Simulation summary

PBEsol run on AuAl [P21/m], Au-Al divacancy, cell with β = 92° (remark: not checked against measurements) finished: association energy for Al vacancy and Au vacancy (energy released on pairing) = 0.22 eV
LAK ΔSCF on r2SCAN geometries run on amorphous In-Ga-Zn oxide (In:Ga:Zn = 1:3:6), metal with a share of the trapped electrons at an O vacancy holding one H (charge -1; with two electrons trapped on metals) (remark: not checked against measurements; a learned potential made the glass; without the cell's charged background, about 0.2 eV higher per unit of positive charge; some sites may ionize in a larger cell; some sites aren't minima in HSE06; some sites include a lasting rearrangement of the glass; most sites are probably less stable than at charge +1) finished: mean shift in Ga 2p core-electron binding energy (ΔCEBE) across 7 sites where the atom is gallium, measured from that element's average in the defect-free film = -0.51 eV, minimum Ga 2p core-level shift (CLS) across 7 Ga sites, referenced to the mean Ga binding energy in the defect-free film = -0.80 eV, highest gallium 2p binding-energy shift among the 7 sites occupied by gallium, with that element's mean in the defect-free film taken as zero = -0.22 eV
rev-vdW-DF2 run on MoI adsorbed on Mo(110) precovered with 8.0 O per nm², 1.12 nm² cell (remark: the layer rearranges into a higher form than its reference, and a lower one may exist) finished: nearest-neighbour distance from adsorbate Mo to surface Mo = 2.46 angstrom, nearest surface Mo distance from adsorbate I = 2.88 angstrom, d_Mo–I of the adsorbed species = 2.73 angstrom
r2SCAN+rVV10 run on Br atom adsorbed on the clean Rh(111) surface, 1.01/nm² coverage (remark: this method missed its lab check) finished: adsorption energy (negative if bound) = -3.62 eV, adsorption energy using one-half the total energy of free Br₂ as the zero = -2.45 eV
PBE0-D3(BJ)/SMD//B3LYP-D4 with 12 explicit outer waters run on aqueous ligand substitution [CoF₅(H₂O)]²⁻ + F⁻ → [CoF₆]³⁻ + H₂O (remark: the same calculation in ωB97M-V/SMD missed its lab check; the method's mean absolute error on like measurements is 2.2 log units; a species may have a lower form) finished: log₁₀ K_bind (25 °C) = -4.6
PBEsol run on Si at the coincidence interface of Ir(111) with Ti-terminated TiN(111), one solute atom per 1.02 nm², matched at 16:13 surface cells, rotated by 13.9°, TiN strained by 0.8% and 0.8% (remark: the same calculation in r2SCAN missed its lab check; an idealized interface, with no sites tried inside the TiN; the conductor would break within itself first) finished: Rice-Wang ΔW_sep per solute, solute retained on the cleaved TiN surface (< 0 embrittling) = 0.16 eV
LAK on r2SCAN geometries run on amorphous In-Ga oxide (In:Ga = 1:1), O atom (bonded to 2 In and 1 Ga; 2.85 Å from the defect) at an O vacancy (charge +2; the missing O was bonded to 2 In and 1 Ga; nearest metals In at 2.1 Å, In at 2.7 Å, Ga at 3.0 Å, Ga at 3.1 Å and Ga at 3.2 Å) (remark: such values missed their lab check; a learned potential made the glass; includes a lasting rearrangement of the glass) finished: ¹⁷O C_Q = 5.45 MHz
HSE06 run on Si, boron–gold complex (B_Si–Au_Si), charge 0, spin 1, about C1 symmetry, nucleus: Si with 4 Si at 2.35 to 2.36 Å, 6.81 Å from the atom with the most spin (remark: the ground state is unsure; the isotropic part lacks core polarization) finished: isotropic hyperfine constant a(²⁹Si) = -9.75 MHz, b(²⁹Si) (A∥ = a + 2b) = -2.05 MHz